DFT results

Formula & Method & Remark & Result \\
\hline
non-crystalline Ge$_{8}$P$_{7}$Se$_{54}$S$_{31}$ & r2SCAN+rVV10 & a learned potential made the glass & mass density (ρ) 3.40 g/cm³ \\
non-crystalline 95.8HfO$_{2}$-4.2La$_{2}$O$_{3}$ (mol%) & r2SCAN+rVV10 & a learned potential made the glass & mass density (ρ) 9.317 g/cm³; modulus of elasticity 151.402 GPa; ⟨CN_cation⟩ 6.668; avg. bond length 2.151 Å; per-atom formation energy -3.743 eV/atom \\
non-crystalline Ge$_{6}$Te$_{78}$Se$_{16}$ & r2SCAN+rVV10 & a learned potential made the glass & mass density (ρ) 5.481 g/cm³; modulus of elasticity 18.557 GPa; mean coordination number ⟨r⟩ 2.320; avg. bond length 2.734 Å; per-atom formation energy 0.081 eV/atom \\
amorphous Nb41Ti38Ta21 oxide & r2SCAN+rVV10 & a learned potential made the glass & mass density (ρ) 5.032 g/cm³; modulus of elasticity 99.026 GPa; ⟨CN_cation⟩ 5.640; avg. bond length 1.955 Å; per-atom formation energy -3.042 eV/atom \\